Task: estimate the DFT (r2SCAN) result for RbKLi2Mn4As4 (Pmma).
Answer: density 4.14 g/cm³, energy above competing phases 6 meV/atom and cohesive energy 3.12 eV/atom

In the lab, CaMn2O4 (Pbcm) shows a density of 4.64 g/cm³ (marokite, measured specific gravity).
Task: estimate the r2SCAN+U result for CaMn2O4 (Pbcm).
Answer: density 4.64 g/cm³ and energy above competing phases -47 meV/atom

Task: estimate the r2SCAN+D4 result for Ta₄SbSe₂ (I4/mmm).
Answer: density 12.15 g/cm³, energy above competing phases 315 meV/atom and states at Fermi level 0.90 per eV per atom

When MoS2 (P63/mmc) is measured, the density is 5.06 g/cm³ (hexagonal, molybdenite, 288 K).
Task: estimate the vdW-DF-cx result for 2H-molybdenum(IV) sulfide.
Answer: density 5.04 g/cm³ and energy above competing phases -295 meV/atom

Q: What does DFT (r2SCAN) give for NiPd3Be4 (P4/mmm)?
A: The density is 8.16 g/cm³, the energy above competing phases is 14 meV/atom, the cohesive energy is 4.55 eV/atom and the states at Fermi level is 0.30 per eV per atom.

Task: estimate the DFT (r2SCAN) result for Fe₂YSi₂ (I4/mmm).
Answer: density 5.47 g/cm³, energy above competing phases -33 meV/atom, cohesive energy 5.14 eV/atom and states at Fermi level 0.27 per eV per atom

Q: What does DFT (r2SCAN) give for Os₄Ca₂BaSi₄ (I4mm)?
A: The density is 7.86 g/cm³, the cohesive energy is 5.73 eV/atom and the states at Fermi level is 0.495 per eV per atom.

Q: What does r2SCAN+rVV10 give for ScLuSb₂ (P4/mmm)?
A: The density is 7.24 g/cm³, the energy above competing phases is 14 meV/atom, the cohesive energy is 4.74 eV/atom and the states at Fermi level is 0.14 per eV per atom.

Task: estimate the r2SCAN+rVV10 result for Ba₅B₃O₉Br (P6₃).
Answer: density 4.81 g/cm³, energy above competing phases 83 meV/atom and cohesive energy 6.14 eV/atom

Q: What does DFT (r2SCAN) give for HoPdGa2 (Cmcm)?
A: The density is 9.45 g/cm³, the energy above competing phases is -32 meV/atom and the states at Fermi level is 0.37 per eV per atom.

Q: What does DFT (r2SCAN) give for CdNi₄Fe (F4̄3m)?
A: The density is 8.99 g/cm³, the energy above competing phases is 178 meV/atom, the cohesive energy is 3.97 eV/atom and the states at Fermi level is 0.76 per eV per atom.

Task: estimate the DFT (r2SCAN) result for MgIn2SiAs4 (I-42m).
Answer: density 4.67 g/cm³, energy above competing phases 6 meV/atom and cohesive energy 3.23 eV/atom

Task: estimate the r2SCANh result for Cu15B16HSe31S (P1).
Answer: density 5.59 g/cm³ and energy above competing phases 15 meV/atom

Q: What does DFT (r2SCAN) give for Au₁₂Ba₂Ge₇ (P3̄)?
A: The density is 12.11 g/cm³, the energy above competing phases is 62 meV/atom, the cohesive energy is 3.67 eV/atom and the states at Fermi level is 0.31 per eV per atom.

In experiments on Bi2O3 (phase not stated), the density is 9.044 g/cm³ (from fused basic nitrate).
Q: What does r2SCAN+D4 give for Bi2O3 (P-1)?
A: The density is 8.93 g/cm³ and the energy above competing phases is 40 meV/atom.

Task: estimate the DFT (r2SCAN) result for Ir₇Ti₉N₂ (Pm3̄m).
Answer: density 11.97 g/cm³, cohesive energy 6.61 eV/atom and states at Fermi level 0.706 per eV per atom